Computed values

- a-Al₂O₃ with an OH site density of 7.2 sites/nm², inhibitor layer of pyrrole (bound by pyrrole + OH* → C4H4N* + H2O), 1.11 nm² periodic slab, molecular surface concentration 0.9 nm⁻²: r²SCAN+rVV10 (remark: one patch of a glass that a learned potential made; sensitive to the site; the slab has a lower form; this layer may not form) mean d(N-Al) of the bonds to the surface 1.86 Å, mean Bader charge of the largest adsorbed fragment of a molecule -0.86 e, Δμz of the cell relative to the uninhibited surface, with z along the outward normal and positive meaning positive end outward -0.21 e Å